Calculated properties

Formula; Space group; Method; Formation energy from the elements [eV/atom]
Bi₄Ba₃Li₄; #71; r2SCAN+rVV10; -0.95
HfTe2; R-3m; r2SCAN+rVV10; -0.97
ordered Hf₀.₅Zr₀.₅P; #164; r2SCAN; -1.50
Fr₂O₂F₆; #1; r2SCAN; -1.21
InZnSr₂O₅; #36; r2SCAN; -2.16
MnCu₂K₂Te₄; #12; r2SCAN+rVV10; -0.61
Ir₆FeCr₅; #71; r2SCAN; -0.25
La4GePS2; P2/m; r2SCAN+rVV10; -1.97
GaPd₆Mn₅; #71; r2SCAN; -0.54
TcP₄; #61; r2SCAN; -0.49
Cr₄CoCuS₈; #216; r2SCAN; -0.91
CoZr₆Se₂; #189; r2SCAN; -0.77
Co₂Rb₅O₄; #2; r2SCAN; -1.24
ZrS₂Br₂; #2; r2SCAN+rVV10; -1.38
PdRhLaP₂; #129; r2SCAN; -1.10
BiPd₁₂Y₃; #123; r2SCAN; -0.72
TaMg₂N₃; #36; r2SCAN; -1.27
IrHg₂Na₃O₆; #12; r2SCAN; -1.06
Sn₂GaBa₈; #12; r2SCAN; -0.48
Tl₄Y₃Li; #166; r2SCAN; -0.43
V₂Nb₄C₃P₃; #15; r2SCAN; -0.82
Al₅GaAg; #123; r2SCAN; 0.10
WIn₂O₄; #164; r2SCAN+U; -1.59
FeScP; #11; r2SCAN; -1.06
Pd4Cu; I4/mmm; r2SCAN; -0.04
NpBaNa₂F₈; #119; r2SCAN+U; -3.71
SnZnBa₄; #15; r2SCAN; -0.38
ErAuSn; P63mc; r2SCAN; -0.89
Ho5Sb3; P63/mcm; r2SCAN+rVV10; -1.09
PaUO5; C2/c; r2SCAN; -3.67
TlK₂RbI₄; #10; r2SCAN+rVV10; -1.45
Cu₃LaBa₂O₆; #123; r2SCAN; -2.10